Calculated properties

## wurtzite aluminium nitride (P6_3mc), Ge–Ge defect pair (GeAl–GeAl), charge +1, spin 1/2, about Cs symmetry, nucleus: N with 3 Al at 1.87 to 1.91 Å and 1 Ge at 1.96 Å, 1.96 Å from the atom with the most spin
r2SCAN on HSE06 geometries results
remark: this charge is never the stable one
¹⁴N quadrupole coupling constant e²qQ/h: 1.52 MHz
integrated spin magnetization in the atom's Voronoi volume: 0.133 electrons

## wurtzite gallium mononitride (P6_3mc), Zn–Fe defect pair (ZnGa–FeGa), charge -1, spin 5/2, about Cs symmetry, nucleus: N with 2 Ga at 1.91 Å, 1 Fe at 1.92 Å and 1 Zn at 2.03 Å, 1.92 Å from the atom with the most spin
r2SCAN on HSE06 geometries results
remark: the sign means little, as η is near 1
¹⁴N quadrupole coupling constant e²qQ/h: 0.71 MHz